{"formula": "Mn substituting for Sc at the Σ11 (113)[1-10] symmetric tilt grain boundary in L12 Al3Sc", "case": "one solute atom per 1.11 nm²", "xc": "RPBE", "remark": "not checked against measurements", "segregation energy from a substitutional site in bulk Al3Sc (negative if bound) (most stable site) [eV]": -0.61}
{"formula": "amorphous ternary oxide containing gallium and zinc in a mole ratio of 1 to 1", "case": "O atom (bonded to 2 Ga and 1 Zn; 2.89 Å from the defect) at an O vacancy (charge 0; the missing O was bonded to 1 Ga and 3 Zn; nearest metals Zn at 1.6 Å, Ga at 1.6 Å, Zn at 1.8 Å, Ga at 3.0 Å and Zn at 3.0 Å)", "xc": "DFT-r2SCAN", "remark": "not checked against measurements; a learned potential made the glass; with the core hole its sign may differ", "initial-state O 1s binding-energy shift (relative to its element's mean in the defect-free film) [eV]": -0.35, "initial-state O 1s binding-energy shift (relative to the same atom without the defect) [eV]": -0.14}
{"formula": "TiSi2", "sg": "Fddd", "case": "Cd on Si's site", "xc": "optB86b-vdW on r²SCAN geometries", "remark": "not checked against measurements", "solution energy (against bulk Cd and bulk Si) [eV]": 2.20}
{"formula": "near-interface O vacancy complexed with 2 H atoms for SiO2 on the polar faces of Al0.25Ga0.75N", "case": "1.0 Å inside a-SiO2, from interface 1, the metal face (0001) of Al0.25Ga0.75N against SiO2", "xc": "DFT-r2SCAN", "remark": "one site in one model; includes a wider rearrangement of the stack; not checked against measurements", "binding energy (positive if bound) relative to 2 separate atoms of interstitial H 3.8 Å into the amorphous SiO2 (Fermi level at mid-gap of Al0.25Ga0.75N) [eV]": -0.68}
{"formula": "cleavage of the In–P bond by HF in water for the In(OH)2(H2O)-PH2 cluster model of InP", "case": "2 added explicit waters, c(etchant) = 1 mol/L, via initial addition of the new group to the metal", "xc": "r²SCAN-D4/SMD//B3LYP-D4", "remark": "this method missed its lab check; includes the metal's uptake of water; the metal may hold too few waters", "Gibbs energy of the product complex relative to the separated reactants (25 °C) [kJ/mol]": 2.0}
{"formula": "SiHCl3 adsorbed on the N(CH3)2-precovered Si-terminated TaSi2(10-12) surface (3.9 N(CH3)2/nm²)", "case": "1.53 nm² surface supercell", "xc": "rev-vdW-DF2", "longest Cl-Si bond length within the adsorbate [Å]": 2.05, "Si-H bond length within the adsorbate [Å]": 1.48}
{"formula": "a single Co adatom on one layer of pseudomorphic Cu on Ir(111)", "xc": "r²SCAN+rVV10", "remark": "this method missed its lab check on metal adatoms; the added element's arrangement is assumed", "adsorption energy from the free atom (negative if bound) [eV]": -3.439}
{"formula": "amorphous InGaZnO4 with a low mass density of 5.53 g cm⁻³", "case": "O atom (bonded to 1 In and 2 Ga; 3.74 Å from the defect) at interstitial H (charge +1; as a hydroxyl; nearest metals Ga at 2.3 Å, Zn at 2.4 Å, Zn at 2.5 Å, Zn at 2.5 Å and Ga at 2.9 Å)", "xc": "HSE06 on r²SCAN geometries", "remark": "such values missed their lab check; a learned potential made the glass", "quadrupole coupling C_Q of ¹⁷O [MHz]": 5.52}
{"formula": "Cl at the Σ9 (114)[1-10] symmetric tilt boundary in face-centred cubic Rh", "case": "taking the place of rhodium atoms, 0.82 solute atoms per square nanometre", "xc": "DFT-r2SCAN", "shortest Cl-Rh distance [Å]": 2.36, "Bader charge of the Cl solute [e]": -0.40, "expansion normal to the boundary, relative to the clean one [Å]": 0.05}
{"formula": "the aqueous reaction SiF3(CH2CH3) + H2O → CH3(CH3) + SiF3(OH)", "case": "undissociated molecules at 1 mol/L in pure water, no explicit solvent", "xc": "LC-ωPBE-D3(BJ)/SMD//B3LYP-D4", "remark": "checked against only a few measurements", "Gibbs energy of reaction at 25 °C [kJ/mol]": -84.1}
{"formula": "amorphous In-Ga-Zn oxide (In:Ga:Zn = 2:3:1)", "case": "Ga atom (bonded to 4 O and 1 H; to 4 O without the defect; 2.04 Å from the defect) at interstitial H (charge -1; as H on metal; nearest metals Zn at 1.7 Å, Ga at 2.0 Å, In at 2.2 Å, In at 2.3 Å and Zn at 2.9 Å)", "xc": "HSE06 on r²SCAN geometries", "remark": "such values missed their lab check; a learned potential made the glass; usually not the lowest form at this charge", "quadrupole coupling C_Q of ⁷¹Ga [MHz]": 14.1}
{"formula": "HfO2(-111) (monoclinic, hydroxylated, 2.3 terminal OH nm⁻² + 2.3 bridging OH nm⁻²)", "case": "surface O atom (bonded to 2 Hf, and to Nb of the adsorbate; 0.6 Å below the adsorbate-free surface's top heavy atom) beside intact adsorbed NbCl5, surface coverage 0.76 nm⁻²", "xc": "HSE06 ΔSCF on r²SCAN+rVV10 geometries", "remark": "its lab check passed, but had no case like this; a bond of the surface opens", "core-level O 1s binding energy (from the vacuum level of the adsorbate-free surface, calibrated to one measured line) [eV]": 536.00, "core-level O 1s binding-energy shift (relative to the substrate's own line) [eV]": 0.80}
{"formula": "orthorhombic ZrSi2 (zirconium disilicide)", "sg": "Cmcm", "case": "K diffusing by the vacancy mechanism, on Si's site, paired with a Si vacancy, axes c < a < b", "xc": "DFT-r2SCAN", "Bader charge of K (in the lowest state) [e]": 0.56, "magnetic moment of K (in the lowest state) [μB]": 0, "relaxation volume (in the lowest state) [Å³]": 10.2, "shortest K-Zr distance (in the lowest state) [Å]": 2.76, "shortest K-Si distance (in the lowest state) [Å]": 2.99}
{"formula": "the reaction AlI* → Al* + I* on Al-terminated NiAl(100)", "xc": "r²SCAN+rVV10//rev-vdW-DF2", "remark": "this method puts whole depositions too far uphill", "reaction energy (each species adsorbed separately) [eV]": -0.55}
{"formula": "clean Ru(0001) single-crystal surface", "case": "ordered monolayer of the phosphonic acid C6H2F5O3P (R-PO(OH)2 → RPO3H* + ½ H2, R = pentafluorophenyl), coverage 2.65 molecules nm⁻², 1 per surface cell", "xc": "rev-vdW-DF2", "mean number of bonds to the surface [per molecule]": 3, "mean bond length from the molecule's O to the surface's Ru [Å]": 2.23}
{"formula": "amorphous ternary oxide containing indium and zinc in a mole ratio of 5 to 1", "case": "O atom (bonded to 4 In; 3.44 Å from the defect) at interstitial H (charge -1; as a hydroxyl; nearest metals Zn at 2.6 Å, In at 2.6 Å, In at 2.7 Å, In at 2.8 Å and In at 2.8 Å)", "xc": "LAK on r²SCAN geometries", "remark": "such values missed their lab check; a learned potential made the glass; it may ionize in a larger cell; metals trap two of the electrons, and in HSE06 such forms are almost never as stable as charge +1; includes a lasting rearrangement of the glass", "quadrupole coupling C_Q of ¹⁷O [MHz]": -3.84}
{"formula": "α-quartz silicon(IV) oxide", "case": "C–vacancy complex (C(Si)–V(O)), M_tot = 0 μ_B at q = 0, M_tot = 1 μ_B at q = -1, metastable state at q = 0", "xc": "HISS", "remark": "it has rearranged away from the named sites; such values missed their lab check", "emission width at 0 K (electron capture at charge 0) [eV]": 0.70, "emission width at 0 K (hole capture at charge -1) [eV]": 0.70}
{"formula": "aqueous reduction reaction [TiOCl3(H2O)2]⁻ + H⁺ + e⁻ ⟶ [TiCl3(OH)(H2O)2]⁻", "xc": "ωB97M-V/SMD//B3LYP-D4 with 12 explicit outer waters", "remark": "the method's mean absolute error on like measurements is 0.19 V", "standard reduction potential vs SHE [V]": 0.35}
{"formula": "decomposition of SiH4* to SiH3* + H* over silicon-terminated tetragonal WSi2(112) with preadsorbed oxygen (14.5 atoms/nm²)", "case": "1.24 nm² surface supercell", "xc": "rev-vdW-DF2", "remark": "this method missed its lab check on clean surfaces' barriers; the layer has a lower arrangement that the search missed; the barrier may be too high, as the path starts above the reactants' lowest state; the surface itself rearranges; the layer rearranges into a higher form than its reference, and a lower one may exist; may include a further rebuilding of the surface; it binds differently on the clean surface", "energy of the transition state less that on the clean surface, both relative to the gas [eV]": 1.59}
{"formula": "amorphous In-Ga-Zn oxide (In:Ga:Zn = 3:2:1)", "case": "In atom (neighbours O at 2.10, 2.10, 2.15, 2.17 and 2.43 Å; H at 1.87 Å; nearest metal In at 3.12 Å; 1.87 Å from the defect) at an O vacancy holding one H (charge -1; as H on metal; the missing O was bonded to 3 In; nearest metals In at 1.9 Å, In at 2.0 Å, In at 2.4 Å, In at 3.0 Å and Ga at 3.5 Å)", "xc": "HSE06 on r²SCAN geometries", "remark": "such values missed their lab check, which had only other elements; a learned potential made the glass; metals trap two of the electrons, and in HSE06 such forms are almost never as stable as charge +1", "quadrupole coupling C_Q of ¹¹⁵In [MHz]": -156, "field-gradient asymmetry η": 0.74}
{"formula": "1T-hafnium(IV) sulfide", "sg": "P-3m1", "case": "Ni-for-Hf substitution", "xc": "G0W0 from r²SCAN + r²SCAN+rVV10 relaxation energies", "remark": "less sure for a partly filled d or f shell; a charge may not be stable; not converged with the cell's size; not checked against measurements", "transition level above valence band (0/-1) [eV]": 0.96}
{"formula": "perovskite BaZrO3 with 1 Nb for Zr and 1 N for O in 8 formula units", "case": "lowest arrangement found, stress-free, space group P4, pseudocubic axes a ≤ b ≤ c", "xc": "PBEsol on r²SCAN+rVV10 geometries", "remark": "not checked against measurements", "mean Born effective charge of N along a [e]": -2.11, "mean Born effective charge of N along b [e]": -2.11, "mean Born effective charge of N along c [e]": -5.61}
{"formula": "free-standing TiO2 in the rutile structure (P42/mnm, (110) slab, thickness = 6 cation layers)", "case": "2×1 cell, bare, doped with 1 N for O and 1 F for O per 38 Å² cell, dopants in the middle layers", "xc": "r²SCAN+rVV10", "remark": "not checked against measurements", "mean change on doping in the bond vectors of cation layer 1 (counted from the surface, mean of both faces) [Å]": 0.01, "mean change on doping in the bond vectors of cation layer 2 (counted from the surface, mean of both faces) [Å]": 0.02, "mean change on doping in the bond vectors of cation layer 3 (counted from the surface, mean of both faces) [Å]": 0.07}
{"formula": "m-zirconium oxide", "case": "Ca–Si complex (Ca(Zr)–Si(Zr)), charge -1, spin 1/2, about C1 symmetry, nucleus: Zr with 7 O at 2.07 to 2.28 Å, 2.18 Å from the atom with the most spin", "xc": "DFT-HSE06", "remark": "this charge is never the stable one; the isotropic part is numerically unsure by about 3 MHz; the isotropic part lacks core polarization", "isotropic ⁹¹Zr hyperfine coupling a [MHz]": 4.43}